First-principles data

| compound | symmetry | case | functional | remark | result |
|---|---|---|---|---|---|
| CHCHCH adsorbed on Si-terminated PtSi(011) (axes b < a < c) | - | - | rev-vdW-DF2 | this method missed its lab check | formation energy (against CH4(g) and H2(g)) 2.91 eV |
| the reaction SiI2OC(CH3)(CHC(CH3)(O))* → acac* + SiI2* on Si-terminated MnP-type RhSi(011) (axes b < a < c) | - | acac: acetylacetonate | rev-vdW-DF2 | - | O-Si distance in the transition state (breaking bond) 2.05 Å; magnitude of the transition state's imaginary frequency (rigid slab) 164 cm-1; net Bader charge on the adsorbate in the transition state -0.52 e; zero-point correction to the forward barrier -0.05 eV |
| C-type Y2O3 | - | fluorine–fluorine complex (F_O–F_O), ground-state configuration in each charge state | r²SCAN | not checked against measurements | relaxation volume (charge -1, Fermi level at the valence band top) 10.1 Å³; relaxation volume (charge -1, Fermi level at the conduction band bottom) 5.7 Å³ |
| amorphous Ga2O3 | - | O vacancy holding one H (charge 0; as H on metal; the missing O was bonded to 3 Ga; nearest metals Ga at 1.8 Å, Ga at 2.2 Å, Ga at 2.2 Å, Ga at 3.0 Å and Ga at 3.2 Å) | HSE06 | not checked against measurements; a learned potential made the glass | energy relative to the mean of the two neighbouring charge states (positive if this form is never stable) 0.71 eV |
| amorphous InGaZnO4 | - | O atom (bonded to 2 Ga and 2 Zn at 1.86 to 2.15 Å), quenched structure 1, no defects | r2SCAN with semicore states | such values missed their lab check; a learned potential made the glass | quadrupole coupling C_Q of ¹⁷O -3.18 MHz |
| uncovered GaN (10-10) crystal face | - | etch step PF3(g) → F (on 1 Ga) + PF2 (on 1 Ga and 1 N) (PF3 breaking its P-F bond), 0.99 nm² surface cell | r2SCAN+rVV10 | the saddle covers only a later part of the step; charges from the smooth valence density | Bader charge of the reacting Ga atom at the transition state 1.59 e; Bader charge of the reacting N atom at the transition state -1.84 e; Bader charge of the reacting P atom at the transition state 2.90 e; Bader charge of the reacting F atom at the transition state -0.81 e |
| ZrCl4 adsorbed on bare α-quartz SiO2(0001), closed by siloxane bridges | - | coverage 0.70 per nm², intact | r2SCAN+rVV10 | not checked against measurements | adsorption energy (negative if bound) -0.40 eV |
| HfSi | Pnma | hafnium-on-silicon-site plus silicon monovacancy pair | RPBE + transition-state theory with r2SCAN vibrations | the same calculation in r2SCAN missed its lab check on diffusion in compounds | log10 of the defect's own diffusion coefficient in cm²/s at 300 °C (along c) -29.0 |
| monolayer puckered GeS (free-standing) containing S_Ge | - | - | r2SCAN+rVV10+SOC | an unsure charge correction; such values missed their lab check | transition level above valence band (+2/+1) -0.37 eV; transition level below conduction band (+2/+1) 2.33 eV; transition level relative to the vacuum level (+2/+1) -5.71 eV |
| SiH(CH3)3(a) → Si(CH3)3(a) + H(a) on the Ru(0001) facet | - | - | harmonic transition-state theory on r2SCAN+rVV10//rev-vdW-DF2 | the same calculation in rev-vdW-DF2 missed its lab check on barriers; it probably has a faster way to split; the saddle is mainly another motion than the bond's breaking | log10 of the forward rate constant in s⁻¹ (200 °C) 11.1; log10 of the forward rate constant in s⁻¹ (300 °C) 11.4; log10 of the forward rate constant in s⁻¹ (400 °C) 11.7; log10 of the backward rate constant in s⁻¹ (300 °C, per site at unit coverages) -1.6; log10 of the reaction probability per collision from the gas (300 °C) 0.0 |
| VSi2 | P6222 | ideal stoichiometry | r2SCAN + transition-state theory with r2SCAN vibrations | this method missed its lab check on diffusion in compounds; leaves out a mechanism that could be faster; a lower path may exist | Arrhenius activation energy at 300 °C of the net-transport (not tracer) diffusivity of Si (in the basal plane) 2.78 eV; log10 of the net-transport (not tracer) diffusivity of Si in cm²/s at 100 °C (in the basal plane) -38.9; log10 of the net-transport (not tracer) diffusivity of Si in cm²/s at 300 °C (in the basal plane) -25.8; log10 of the net-transport (not tracer) diffusivity of Si in cm²/s at 400 °C (in the basal plane) -22.2; prefactor of the net-transport (not tracer) diffusivity of Si (in the basal plane) 0.04 cm²/s; activation volume of the net-transport (not tracer) diffusivity of Si (in the basal plane) 1.13 atomic volumes |
| Mg-doped polar orthorhombic Hf0.5Zr0.5O2 (Pca2₁) with Mg on 3.12% of cation sites and charge-compensating vacancies on 1.56% of O sites | - | (111)-oriented film at +1% epitaxial strain, biaxial, one Zr16Hf15MgO63 special quasirandom structure, uniform switching through the t-phase | LDA | not checked against measurements; the tetragonal structure is distorted | switching barrier 37.9 meV per formula unit; energy of the reversed state relative to the start, with the dopants left in place 7.5 meV per formula unit; spontaneous polarization (half the charge switched along c) 49.9 μC/cm² |
| Br atom transfer from adsorbed AlBr2 to the Al-terminated Al3Ti(110) surface, leaving AlBr* | - | - | r2SCAN+rVV10//rev-vdW-DF2 | this method puts whole depositions too far uphill | reaction energy (each species adsorbed separately) 0.33 eV |
| gaseous GeF2 | - | name: difluorogermylene | ωB97X-D3(BJ) | - | harmonic wavenumber (mode 1 of 3 in ascending order) 264 cm-1; harmonic wavenumber (mode 2 of 3 in ascending order) 671 cm-1; harmonic wavenumber (mode 3 of 3 in ascending order) 699 cm-1 |
| gas-phase ion-pair formation e⁻ + AlMe(NEtMe) → AlMe⁺ + NEtMe⁻ + e⁻ | - | - | PBE0-D3(BJ)//ωB97X-D3(BJ) | not checked against measurements | thermochemical threshold energy at 0 K 9.52 eV |
| surface reaction Al(CH3)Cl_ads → Al(CH3)_ads + Cl_ads on RhAl(110), Al/Rh termination | - | - | optB88-vdW//rev-vdW-DF2 | this method puts whole depositions too far uphill | reaction energy (each species adsorbed separately) 0.01 eV |
| gaseous IrF5⁻ | - | doublet, anion of: iridium pentafluoride | ωB97M-V//ωB97X-D3(BJ) | - | electronic energy of the quartet relative to the doublet 0.33 eV |
| reaction Co(CH3CH(CH2)NC(CH3)NCH(CH3)CH3)(iPr-amd)* → Co(iPr-amd)* + CH3CH(CH2)NC(CH3)NCH(CH3)CH3* on Co(0001) | - | iPr-amd: N,N'-diisopropylacetamidinate | rev-vdW-DF2 | this method puts whole depositions too far uphill | reaction energy (each species adsorbed separately) -0.18 eV |
| interstitial O2 molecule in a-InZnO with In:Zn = 1:5 | - | mean of sites neighboring voids, εF at the CBM, chemical potential set by O2 gas | r²SCAN | a learned potential made the glass; not checked against measurements, and a related check on crystals missed; without dispersion; the sites that gave a value needn't be typical | formation energy (charge 0) 1.01 eV |
| a-TiO2 with a surface OH coverage of 4.1 per nm² | - | reaction Ru(tmm)(CO)3 → Ru(tmm)(CO)2* + CO (Ru(tmm)(CO)3 = tricarbonyl(trimethylenemethane)ruthenium) at a full inhibitor layer of acetylacetone (enol) (bound by Hacac + OH* → C5H7O2* + H2O; 2.0 per nm²), less one molecule per cell,, supercell area 1.46 nm², p_gas = 10 Pa | transition-state theory on HSE06-D3(BJ)//r2SCAN+rVV10 | not checked against measurements; from a constrained structure, not a true saddle; one patch of a glass that a learned potential made; with estimated vibrations | log10 of the net rate per site in s⁻¹, ignoring competing reactions (150 °C) -13.8; log10 of the net rate per site in s⁻¹, ignoring competing reactions (250 °C) -11.3; log10 of the net rate per site in s⁻¹, ignoring competing reactions (350 °C) -9.6 |
| reaction Ti(N(CH3)2)* → Ti(CH3NCH2)* + H* on Al-terminated γ-TiAl(110) | - | - | rev-vdW-DF2 | the barrier may be too low, as DFT didn't follow the whole path | C-H distance in the transition state (breaking bond) 1.61 Å; magnitude of the transition state's imaginary frequency (rigid slab) 926 cm-1; net Bader charge on the adsorbate in the transition state -0.40 e; zero-point correction to the forward barrier -0.14 eV |
| the aqueous conversion of [Ba(NH3)(OH)(H2O)6]⁺ (distorted square antiprismatic, singlet) to [Ba(NH3)(OH)(H2O)5]⁺ (capped octahedral, singlet) | - | balanced by liquid water | PBE0-D3(BJ)/SMD//B3LYP-D4 with no outer waters | not checked against measurements | standard Gibbs energy change at 25 °C 14.0 kJ/mol |
| otherwise H-covered Si(110) | - | reaction SnCl2(g) → SnCl2* (addition to dangling bonds; the Sn atom bridges the two sites) at two bonded surface atoms (bare Si and bare Si), 1.25 nm² cell | HSE06-D3(BJ)//r2SCAN+rVV10 | not checked against measurements; one of the step's bonds has already formed | adsorption energy before reaction (negative if bound) -1.18 eV |
| isolated Br⁰–Ba⁰ atom pair | - | lowest-energy state found, zero impact parameter, as a function of c.m. collision energy | scalar-relativistic Hartree-Fock | not checked against measurements | distance of closest approach (at 1000 eV) 0.693 Å; distance of closest approach (at 3000 eV) 0.4861 Å |